Calculated properties

| compound | space group | method | result |
|---|---|---|---|
| NaAgS | P4/nmm | PET-OMAD-S (machine-learned potential) | elastic constant C<sub>44</sub> 19.19 GPa; Poisson's ratio (Hill) 0.296; polycrystalline P-wave velocity 3.984 km/s; v<sub>t</sub> (polycrystal) 2.145 km/s; Debye characteristic temperature from elastic data 266.4 K |
| AlIn<sub>4</sub>PSb<sub>4</sub> | No. 119 | PET-OMAD-S (machine-learned potential) | elastic constant C<sub>44</sub> 29.39 GPa; Poisson's ratio (Hill) 0.291; Vickers hardness H<sub>V</sub> from an empirical formula 3.349 GPa; polycrystalline P-wave velocity 3.768 km/s; v<sub>t</sub> (polycrystal) 2.045 km/s; Debye characteristic temperature from elastic data 215.2 K |